Calculated properties

AM05 predicts that NbCoSi (P-62m) has a volume of 13.0 Å³ per atom.